Sn2S3Se [Cm], free-standing 2D crystal, 2L
functional: DFT-LDA
mean electron mass: 0.35 electron masses